With r2SCAN, we obtain for an O atom (bonded to 1 In, 1 Ga and 1 Zn; 3.44 Å from the defect) at an O vacancy (charge 0; the missing O was bonded to 1 Ga and 2 Zn; nearest metals Zn at 1.8 Å, Zn at 2.4 Å, Ga at 3.5 Å, Zn at 3.6 Å and Zn at 3.6 Å) in amorphous form of InGaZnO4 (remark: not checked against measurements; a learned potential made the glass; it may ionize in a larger cell; includes a lasting rearrangement of the glass; with the core hole its sign may differ) an O 1s XPS binding energy shift (initial-state approximation) referenced to the mean of all O sites in the defect-free film of -0.09 eV and a defect-induced initial-state shift in the O 1s binding energy of the same atom of -0.11 eV.